Relaxed structures from a DFT study of a neutral S atom on Si's site in clean Si(001)-2×1, with its top two layers of Ge

They can include metastable forms and reference structures, such as a clean host or a free molecule. Learned potentials proposed many of the starting structures, and made any amorphous part.

A slab (Ge32H32SSi191), relaxed in r2SCAN+rVV10 with the first 64 atoms held:
256
Lattice="15.3748 0 0 0 15.3748 0 0 0 32.5" pbc="T T F"
H 1.133 1.922 6
H 2.711 1.922 6
H 4.977 1.922 6
H 6.554 1.922 6
H 8.82 1.922 6
H 10.398 1.922 6
H 12.664 1.922 6
H 14.242 1.922 6
H 1.133 5.766 6
H 2.711 5.766 6
H 4.977 5.766 6
H 6.554 5.766 6
H 8.82 5.766 6
H 10.398 5.766 6
H 12.664 5.766 6
H 14.242 5.766 6
H 1.133 9.609 6
H 2.711 9.609 6
H 4.977 9.609 6
H 6.554 9.609 6
H 8.82 9.609 6
H 10.398 9.609 6
H 12.664 9.609 6
H 14.242 9.609 6
H 1.133 13.453 6
H 2.711 13.453 6
H 4.977 13.453 6
H 6.554 13.453 6
H 8.82 13.453 6
H 10.398 13.453 6
H 12.664 13.453 6
H 14.242 13.453 6
Si 0 1.922 6.968
Si 3.844 1.922 6.968
Si 7.687 1.922 6.968
Si 11.531 1.922 6.968
Si 0 5.766 6.968
Si 3.844 5.766 6.968
Si 7.687 5.766 6.968
Si 11.531 5.766 6.968
Si 0 9.609 6.968
Si 3.844 9.609 6.968
Si 7.687 9.609 6.968
Si 11.531 9.609 6.968
Si 0 13.453 6.968
Si 3.844 13.453 6.968
Si 7.687 13.453 6.968
Si 11.531 13.453 6.968
Si 0 0 8.327
Si 3.844 0 8.327
Si 7.687 0 8.327
Si 11.531 0 8.327
Si 0 3.844 8.327
Si 3.844 3.844 8.327
Si 7.687 3.844 8.327
Si 11.531 3.844 8.327
Si 0 7.687 8.327
Si 3.844 7.687 8.327
Si 7.687 7.687 8.327
Si 11.531 7.687 8.327
Si 0 11.531 8.327
Si 3.844 11.531 8.327
Si 7.687 11.531 8.327
Si 11.531 11.531 8.327
Si 1.922 0 9.681
Si 5.766 0 9.688
Si 9.609 -0.001 9.683
Si 13.453 0 9.686
Si 1.922 3.843 9.681
Si 5.769 3.845 9.691
Si 9.606 3.842 9.684
Si 13.453 3.841 9.685
Si 1.922 7.688 9.682
Si 5.764 7.688 9.683
Si 9.611 7.687 9.678
Si 13.453 7.687 9.687
Si 1.922 11.534 9.68
Si 5.769 11.532 9.689
Si 9.605 11.529 9.686
Si 13.453 11.532 9.685
Si 1.921 1.922 11.038
Si 9.61 1.923 11.042
Si 13.453 1.921 11.047
Si 1.918 5.766 11.036
Si 5.754 5.777 11.049
Si 9.624 5.773 11.035
Si 13.458 5.763 11.043
Si 1.917 9.611 11.035
Si 5.75 9.602 11.045
Si 9.62 9.598 11.04
Si 13.456 9.61 11.044
Si 1.921 13.454 11.038
Si 9.609 13.45 11.042
Si 13.453 13.453 11.047
Si 5.765 1.924 11.051
Si 5.764 13.452 11.051
Si 7.698 5.688 12.346
Si 7.687 9.685 12.349
Si 0.005 1.921 12.402
Si 3.837 1.921 12.402
Si 7.692 1.928 12.401
Si 11.527 1.92 12.403
Si 0.006 5.764 12.402
Si 3.831 5.763 12.401
Si 11.534 5.761 12.398
Si 0.004 9.611 12.402
Si 3.83 9.614 12.4
Si 11.533 9.613 12.401
Si 7.692 13.445 12.402
Si 0.005 13.453 12.401
Si 3.836 13.455 12.402
Si 11.526 13.455 12.402
Si 3.829 7.689 13.746
S 7.696 7.689 13.747
Si 11.524 7.686 13.743
Si 0.005 0 13.761
Si 3.831 0.001 13.763
Si 7.693 -0.001 13.763
Si 11.521 0 13.763
Si 0.01 3.842 13.76
Si 3.835 3.842 13.761
Si 7.698 3.843 13.781
Si 11.526 3.842 13.762
Si 0.006 7.688 13.756
Si 0.01 11.533 13.76
Si 3.835 11.535 13.761
Si 7.696 11.532 13.781
Si 11.526 11.534 13.761
Si 1.917 0 15.138
Si 5.761 0.002 15.103
Si 13.45 0 15.104
Si 1.923 3.842 15.138
Si 5.763 3.837 15.106
Si 9.616 3.835 15.143
Si 13.456 3.842 15.104
Si 1.922 7.687 15.137
Si 13.445 7.688 15.102
Si 1.923 11.533 15.138
Si 5.762 11.541 15.108
Si 9.616 11.538 15.142
Si 13.456 11.533 15.104
Si 9.606 15.373 15.137
Si 5.68 7.696 15.165
Si 9.697 7.68 15.198
Si 1.921 1.921 16.505
Si 5.764 1.918 16.46
Si 9.609 1.916 16.509
Si 13.452 1.921 16.456
Si 9.599 5.749 16.509
Si 1.924 5.766 16.5
Si 5.778 5.756 16.454
Si 13.45 5.766 16.451
Si 1.923 9.609 16.499
Si 5.774 9.627 16.459
Si 9.598 9.619 16.503
Si 13.449 9.609 16.451
Si 1.921 13.454 16.505
Si 5.762 13.461 16.462
Si 9.607 13.457 16.51
Si 13.452 13.454 16.457
Si 3.867 1.919 17.841
Si 7.661 1.924 17.841
Si 11.556 1.918 17.841
Si 15.349 1.925 17.839
Si 3.871 5.775 17.833
Si 7.661 5.759 17.848
Si 11.555 5.772 17.835
Si 15.349 5.764 17.836
Si 3.867 9.603 17.836
Si 7.661 9.616 17.845
Si 11.552 9.602 17.833
Si 15.348 9.611 17.835
Si 3.865 13.458 17.844
Si 7.66 13.452 17.843
Si 11.556 13.456 17.842
Si 15.349 13.45 17.84
Si 3.89 0.002 19.21
Si 7.66 0.002 19.198
Si 11.581 0 19.207
Si 15.349 0.001 19.193
Si 3.87 3.847 19.19
Si 7.635 3.839 19.209
Si 11.554 3.845 19.192
Si 15.324 3.844 19.202
Si 3.897 7.688 19.203
Si 7.66 7.688 19.196
Si 11.576 7.688 19.202
Si 15.349 7.688 19.19
Si 3.866 11.53 19.193
Si 7.633 11.535 19.208
Si 11.551 11.529 19.192
Si 15.324 11.529 19.202
Si 1.927 0.003 20.486
Si 9.618 0.001 20.483
Si 1.912 3.846 20.478
Si 9.6 3.843 20.482
Si 1.931 7.689 20.478
Si 9.616 7.688 20.483
Si 1.911 11.533 20.481
Si 9.597 11.531 20.482
Si 5.785 0.001 20.639
Si 13.475 -0.001 20.635
Si 5.74 3.843 20.637
Si 13.43 3.843 20.631
Si 5.786 7.688 20.639
Si 13.473 7.687 20.631
Si 5.739 11.53 20.636
Si 13.429 11.529 20.631
Si 1.912 1.926 21.814
Si 9.605 1.923 21.815
Si 1.918 5.767 21.81
Si 9.605 5.765 21.814
Si 1.921 9.611 21.811
Si 9.606 9.61 21.815
Si 1.913 13.456 21.815
Si 9.605 13.453 21.815
Si 5.759 1.924 22.018
Si 13.453 1.923 22.013
Si 5.762 5.764 22.017
Si 13.45 5.765 22.01
Si 5.762 9.61 22.017
Si 13.451 9.609 22.012
Si 13.453 13.45 22.012
Si 5.76 13.45 22.015
Ge 0.053 5.629 23.35
Ge 0.056 9.743 23.35
Ge 11.473 13.588 23.35
Ge 3.778 1.786 23.355
Ge 11.474 1.784 23.351
Ge 0.052 2.057 23.353
Ge 7.739 2.057 23.355
Ge 7.741 5.627 23.354
Ge 3.78 5.899 23.354
Ge 11.472 5.9 23.352
Ge 3.783 9.472 23.355
Ge 11.473 9.474 23.353
Ge 7.741 9.746 23.355
Ge 0.054 13.318 23.355
Ge 7.74 13.317 23.354
Ge 3.779 13.589 23.351
Ge 0.952 0 24.215
Ge 8.653 -0.001 24.197
Ge 2.86 3.843 24.192
Ge 10.555 3.842 24.188
Ge 0.967 7.685 24.193
Ge 8.656 7.687 24.192
Ge 2.865 11.531 24.19
Ge 10.556 11.532 24.19
Ge 0.497 3.844 25.042
Ge 8.194 3.842 25.044
Ge 3.33 7.686 25.042
Ge 11.02 7.686 25.041
Ge 0.503 11.529 25.04
Ge 8.194 11.533 25.043
Ge 3.324 15.373 25.041
Ge 11.02 15.373 25.04
